Calculated properties

Formula  Symmetry  Theory  Remark  Result
RuIrBi6  C2/m, No. 12  r2SCAN+rVV10  -  EFG Vzz (Ir) 2.56 ×10²¹ V/m²; EFG asymmetry (Ir) 0.05
monolayer Bi2Se3 supported on Mo(110)  -  r2SCAN+rVV10 with HSE06 band edges  the sheet didn't stay whole; this method failed a lab check: a barrier's change between two contacts, against spectra  n-type SBH -0.562 eV
chalcopyrite BeSnN2  -  r2SCAN meta-GGA  -  polaronic hole mass 1.1 m_0
La2Au  Cmc21, No. 36  r2SCAN meta-GGA  -  EFG Vzz (Au) 18.4 ×10²¹ V/m²; EFG asymmetry (Au) 0.53; Au quadrupolar coupling constant CQ (absolute value) 243 MHz; highest NQR transition frequency for Au 127 MHz
GaSe/BiTeBr vdW heterojunction  -  HSE06 with a spin-orbit shift  -  calculated energy gap of BiTeBr 1.226 eV; calculated energy gap of GaSe 2.983 eV
CeAgBr6  P-1, No. 2  r2SCAN+rVV10 shifted to the HSE06 gap  -  direct-transition absorption coefficient α(589 nm) 16 per μm
FeCo14Ge  P4/mmm, No. 123  r2SCAN+SOC  -  local orbital moment on Fe for spin quantisation along the c axis 0.055 Bohr magnetons; orbital contribution to the Fe magnetic moment with spins oriented along the a axis 0.058 Bohr magnetons
CoMn2RuN4  P1  r2SCAN meta-GGA  -  second-order elastic constant C14 2.4 GPa
Eu3Y(PO4)4  Cm, No. 8  r2SCAN meta-GGA  -  average Bader volume of Eu 14.3 Å^3; average Bader volume of Y 12.0 Å^3; average Bader volume of P 2.8 Å^3; average Bader volume of O 14.6 Å^3
Ti6Nb2Mo  P-3m1  r2SCAN+SOC  -  local orbital moment on Mo for spin quantisation along the c axis 0.000 Bohr magnetons; orbital contribution to the Mo magnetic moment with spins oriented along the a axis -0.002 Bohr magnetons
hexagonal Gd2O2S  -  r2SCAN+SOC  -  magnetocrystalline anisotropy K 0.018 MJ/m³; magnetic anisotropy energy (MAE) 0.0047 meV per magnetic atom
PdPt2Zn3  P4/mmm, No. 123  r2SCAN meta-GGA  -  EFG Vzz (Pt) 16.9 ×10²¹ V/m²; EFG asymmetry (Pt) 0.00